[r2SCANh] Al2NP (P3m1), +1% isotropic strain within the (0001) plane: calculated band gap = 0.86 eV
[DD-r2SCANH] ZnTe (F-43m): calculated band gap = 2.52 eV; vs measured: band gap 2.28 eV (zincblende, 300 K)
[LDA (VWN)] Sn4Au3CuSb4 (P-43m): calculated band gap = 0.00 eV
[r2SCAN+D3(BJ)] Ti3N2 (R-3c): calculated band gap = 0.00 eV
[HSE06 hybrid DFT] AlGa2ScN4 (Cmmm), +3% isotropic strain within the (010) plane: calculated band gap = 1.62 eV
[HSE06+D3] TeAsCl (P6_3mc), under uniaxial strain of +2.4% in the [1-100] direction, other dimensions fixed: calculated band gap = 1.70 eV
[r2SCAN meta-GGA] SnGeO4 (Cmmm), +3% isotropic strain within the (001) plane: calculated band gap = 1.47 eV
[r2SCAN meta-GGA] Ga2In2N3As (Pmm2), +3.6% isotropic strain within the (010) plane: calculated band gap = 0.00 eV